First-principles data

adsorbate-free Al(111), C atom (bonded to O and 2 C) of intact adsorbed hexafluoroacetylacetone (enol), 0.91 nm⁻² coverage | r²SCAN on r²SCAN+rVV10 geometries | Bader charge of C (ground state) 0.59 e | Bader charge of C (with the core hole, counting its charge) -0.52 e | adsorbate's gain of Bader electrons with the core hole (which overstates the charge transfer) 0.68
bare, unpassivated (101̄0) GaN, C atom (bonded to H and 2 C, and to Ga of the surface) of intact adsorbed acetylacetone (enol), 1.01 nm⁻² coverage | r²SCAN on r²SCAN+rVV10 geometries (remark: at best metastable, as a reacted form is lower) | Bader charge of C (ground state) -0.28 e | Bader charge of C (with the core hole, counting its charge) -1.21 e | adsorbate's gain of Bader electrons with the core hole (which overstates the charge transfer) 0.37
hydroxylated α-Al2O3(0001), with 15.3 bridging OH per nm², C atom (in C4H10Ga; bonded to 2 H, C and Ga; one of 2 alike) of the adsorbed product of the step O-H* + GaEt3 → O-GaEt2* + C2H6, coverage 0.73 per nm² | r²SCAN on r²SCAN+rVV10 geometries (remark: the product may have lower forms) | Bader charge of C (ground state) -0.33 e
bare, unpassivated (110) InP, C atom (bonded to H and 2 O) of intact adsorbed HCOOH, 0.68 nm⁻² coverage | r²SCAN on r²SCAN+rVV10 geometries | Bader charge of C (ground state) 1.63 e
fluorinated monoclinic HfO₂(001) surface with 7.6 bridging F atoms per nm², C atom (bonded to 3 H and C) of intact adsorbed acetic acid, 0.95 nm⁻² coverage | r²SCAN on r²SCAN+rVV10 geometries (remark: one of several forms of this termination; the surface is metastable, as it has a lower form) | Bader charge of C (ground state) 0.04 e | Bader charge of C (with the core hole, counting its charge) -1.13 e | adsorbate's gain of Bader electrons with the core hole (which overstates the charge transfer) 0.11
added carbon atom in amorphous TaC, one model cell, minimum-energy site, neighbouring Ta atoms at 2.12, 2.16, 2.27, 2.29 and 2.34 Å | r²SCAN (remark: a learned potential made the glass) | Bader charge of C -1.74 e | rough partial volume of C 2.0 Å³ | largest displacement of a host atom (one of Ta) 0.20 Å
(101) surface of α-cristobalite SiO₂ with a single-silanol density of 4.9 nm⁻², C atom (in a molecule with no bond to the surface; bonded to 3 H and C) of intact adsorbed HNEtMe, 0.61 nm⁻² coverage | r²SCAN on r²SCAN+rVV10 geometries (remark: at best metastable, as a reacted form is lower) | Bader charge of C (ground state) 0.01 e | Bader charge of C (with the core hole, counting its charge) -1.12 e | adsorbate's gain of Bader electrons with the core hole (which overstates the charge transfer) 0.06
β-Si3N4(0001) with 6.0 NH2 and 6.0 NH per nm², C atom (in a molecule with no bond to the surface; bonded to 3 H and N; one of 6 alike) of intact adsorbed ZrCp(NMe2)3, coverage 0.67 per nm² | r²SCAN on r²SCAN+rVV10 geometries | Bader charge of C (ground state) 0.39 e | Bader charge of C (with the core hole, counting its charge) -0.75 e | adsorbate's gain of Bader electrons with the core hole (which overstates the charge transfer) 0.06 | range of the initial-state C 1s shifts over the like atoms (highest less lowest) 0.26 eV
hydroxyl-terminated monoclinic ZrO₂ (1̄11) (terminal OH: 2.3 nm⁻², bridging OH: 2.3 nm⁻², H₂O: 2.3 nm⁻²), C atom (in C9H24HfN3; bonded to 2 H, N and C; one of 3 alike) of the adsorbed product of the step O-H* + Hf(NEtMe)4 → O-Hf(NEtMe)3* + HNEtMe, 0.75 nm⁻² coverage | r²SCAN on r²SCAN+rVV10 geometries (remark: the product may have lower forms) | Bader charge of C (ground state) 0.39 e | Bader charge of C (with the core hole, counting its charge) -0.73 e | adsorbate's gain of Bader electrons with the core hole (which overstates the charge transfer) 0.15 | range of the initial-state C 1s shifts over the like atoms (highest less lowest) 0.20 eV
(111)-oriented bixbyite In₂O₃ with a bare surface, C atom (bonded to H, 2 C and Hf; one of 5 alike) of intact adsorbed HfCp(NMe2)3, 0.56 nm⁻² coverage | r²SCAN on r²SCAN+rVV10 geometries (remark: at best metastable, as a reacted form is lower) | Bader charge of C (ground state) -0.18 e | Bader charge of C (with the core hole, counting its charge) -1.26 e | adsorbate's gain of Bader electrons with the core hole (which overstates the charge transfer) 0.19 | range of the initial-state C 1s shifts over the like atoms (highest less lowest) 0.13 eV
bare hexagonal La₂O₃(0001) surface, C atom (bonded to 3 H and N; one of 2 alike) of intact adsorbed SiMe3(NMe2), 0.83 nm⁻² coverage | r²SCAN on r²SCAN+rVV10 geometries (remark: a little less sure, as it converged slowly) | Bader charge of C (with the core hole, counting its charge) -0.79 e | adsorbate's gain of Bader electrons with the core hole (which overstates the charge transfer) 0.10
an extra C atom in amorphous Ta4N, in one cell, at the most stable site, with nearby atoms Ta 2.12, Ta 2.14, Ta 2.31, Ta 2.32, Ta 2.32, Ta 2.52 Å away | r²SCAN (remark: a learned potential made the glass) | Bader charge of C -1.89 e | rough partial volume of C 4.3 Å³ | largest displacement of a host atom (one of Ta) 0.64 Å
bare, unpassivated (100) TiN, C atom (in C11H10Co2O5; bonded to 2 C and 2 Co) of the adsorbed product of the step CCTBA → CO* + C11H10Co2O5* (CCTBA dissociates at its Co-C bond), 0.86 nm⁻² coverage | r²SCAN on r²SCAN+rVV10 geometries (remark: the product may have lower forms) | Bader charge of C (ground state) -0.40 e
F-covered Si(100)-p(2×1) with all dimers doubly occupied (one F per dimer Si), C atom (in C2H5; bonded to 2 H and C, and to Si of the surface) of reacted AlEt3 (split into C4H10AlF (with F from the slab, on F) and C2H5 (on Si)), 0.85 nm⁻² coverage | r²SCAN on r²SCAN+rVV10 geometries (remark: other products may be lower) | Bader charge of C (ground state) -0.71 e | Bader charge of C (with the core hole, counting its charge) -1.37 e | adsorbate's gain of Bader electrons with the core hole (which overstates the charge transfer) 0.30
(0001) face of ruthenium with 25% of its hcp hollows filled by oxygen in a 2×2 superstructure, C atom (in C12H9Co2O6; bonded to O and Co, and to O and Ru of the surface) of reacted dicobalt hexacarbonyl tert-butylacetylene (split into C12H9Co2O6 (on O and Ru) and H (on Ru)), 0.57 nm⁻² coverage | r²SCAN on r²SCAN+rVV10 geometries (remark: other products may be lower) | Bader charge of C (ground state) 1.38 e | Bader charge of C (with the core hole, counting its charge) 0.35 e | adsorbate's gain of Bader electrons with the core hole (which overstates the charge transfer) 1.40
surface-hydroxylated anatase TiO₂(001) (4.7 OH_t/nm²), C atom (in CHO2; bonded to H and 2 O) of the adsorbed product of the step OH* + HCOOH → O2CH* + H2O, 0.78 nm⁻² coverage | r²SCAN on r²SCAN+rVV10 geometries (remark: the real surface's full reconstruction is left out; the product may have lower forms; less sure, as electrons probably drifted into a level that the hole pulls down) | Bader charge of C (with the core hole, counting its charge) 0.51 e | adsorbate's gain of Bader electrons with the core hole (which overstates the charge transfer) 0.32
bare Cu2O(111), C atom (in CH3; bonded to 3 H, and to O of the surface) of reacted GaMe3 (split into C2H6Ga (on O) and CH3O (with O from the slab, with no bond to the surface)), coverage 0.81 per nm² | r²SCAN on r²SCAN+rVV10 geometries (remark: another termination may be more stable; the surface is metastable, as it has a lower form; includes a rearrangement of the slab; other products may be lower) | Bader charge of C (ground state) 0.49 e
4H-CSi, Sc substitutional on Si next to O in an interstitial position, 4H, q = -3, Si site (4 × C at 1.88–1.89 Å) | r²SCAN | Bader charge of C (mean over 3 atoms 2.1 Å from the defect's centre) -2.64 e | Bader charge of Si (mean over 3 atoms 2.3 Å from the defect's centre) 2.81 e | Bader charge of C (one atom 2.9 Å from the defect's centre) -2.70 e | Bader charge of C (mean over 2 atoms 3.0 Å from the defect's centre) -2.71 e | Bader charge of C (one atom 3.1 Å from the defect's centre) -2.70 e | Bader charge of Si (mean over 2 atoms 3.3 Å from the defect's centre) 2.74 e
bare zinc-blende ZnS(110), C atom (bonded to 3 H and C; one of 2 alike) of intact adsorbed acetylacetone (enol), 0.82 nm⁻² coverage | r²SCAN on r²SCAN+rVV10 geometries | Bader charge of C (ground state) -0.07 e | Bader charge of C (with the core hole, counting its charge) -1.14 e | adsorbate's gain of Bader electrons with the core hole (which overstates the charge transfer) 0.11 | range of the initial-state C 1s shifts over the like atoms (highest less lowest) 0.21 eV
bare Si0.5Ge0.5(100), with buckled dimers (p(2×2)), C atom (bonded to 2 H and C, and to Si of the surface) of intact adsorbed C2H4, coverage 0.82 per nm² | r²SCAN on r²SCAN+rVV10 geometries (remark: one random arrangement of the alloy) | Bader charge of C (ground state) -0.62 e | Bader charge of C (with the core hole, counting its charge) -1.32 e | adsorbate's gain of Bader electrons with the core hole (which overstates the charge transfer) 0.43
bare Rh(111), C atom (in C5H4; bonded to 2 C, and to 3 Rh of the surface) of the adsorbed product of the step C5H5* → C5H4* + H* (earlier: Cp is adsorbed alone), coverage 1.01 per nm² | r²SCAN on r²SCAN+rVV10 geometries (remark: the product may have lower forms) | Bader charge of C (ground state) -0.20 e | Bader charge of C (with the core hole, counting its charge) -0.97 e | adsorbate's gain of Bader electrons with the core hole (which overstates the charge transfer) 1.04